Computed values

Within DFT (PBEsol), FeSnPb (Ima2) is found to have a formation energy of 0.14 eV/atom.

Within r2SCAN meta-GGA, a (100)-oriented tetragonal BaAg₂In₂ surface (P4/nmm, No. 129) (9.5 Å film) (remark: doubtful: the cells may differ in a second way, such as a distortion that only some of them made, so their differences needn't come from the stated change) is found to have a distance between the film's outermost nuclei of 7.979 Å.